tetragonal ScTiGa (#129) / r²SCAN / E_f: -0.51 eV atom⁻¹
La2YRh4Sb3 (P-4m2) / r²SCAN / E_f: -0.99 eV atom⁻¹
orthorhombic Sr2PtCuIn4 (#38) / r²SCAN / E_f: -0.59 eV atom⁻¹
monoclinic CsZnGaBr4 (#11) / r²SCAN+rVV10 / E_f: -1.20 eV atom⁻¹
orthorhombic YNi3B (#74) / r²SCAN / E_f: -0.46 eV atom⁻¹
Cu2Br3 (Cc) / r²SCAN+rVV10 / E_f: -0.39 eV atom⁻¹
cubic Rb2NaZrCl6 (#225) / r²SCAN+rVV10 / E_f: -2.21 eV atom⁻¹
trigonal Nb3SeBr7 (#156) / r²SCAN+rVV10 / E_f: -1.16 eV atom⁻¹
Er3Cu4Ge4 (Immm) / r²SCAN / E_f: -0.69 eV atom⁻¹
Cs2Pb3S4 (C2/c) / r²SCAN+rVV10 / E_f: -0.84 eV atom⁻¹
Sc5Pd6Zn (Immm) / r²SCAN / E_f: -0.85 eV atom⁻¹
orthorhombic BaAg2In2 (#62) / r²SCAN / E_f: -0.36 eV atom⁻¹